r2SCAN gives a (1 0 -1)-oriented CaBiO₃ surface [P2₁/c, No. 14] (O-terminated, with O and O beneath) a tensile surface stress averaged over directions of 0.7 N/m.